Simulation summary

formula	system	theory	C<sub>Q</sub>(⁶⁹Ga) [MHz]	local spin population from Voronoi analysis [electrons]
alpha-GaN	Mo on the Ga site (Mo<sub>Ga</sub>), charge +1, spin 1, about C3v symmetry, nucleus: Ga with 4 N at 1.94 to 1.98 Å, 3.27 Å from the atom with the most spin, mean of 3 alike	r2SCAN on HSE06 geometries	10.4	0.012